Computed values

PBEsol ΔSCF on r2SCAN+rVV10 geometries gives a C atom (in C5H5F3O2; bonded to 3 F and C) of reacted trifluoroacetylacetone (enol) (turned into C6H8F3O2 (with CH3 from the slab, on Si)) on (101) face of alpha-cristobalite SiO₂ with 2.4 O-bound trimethylsilyl groups and 2.4 OH groups per square nanometre (adsorption density 0.61 nm⁻²) (remark: its lab check passed, but had no case like this; one of several forms of this termination; other products may be lower) a C 1s binding energy (referenced to the vacuum level of the adsorbate-free surface, calibrated to one measured line) of 296.49 eV.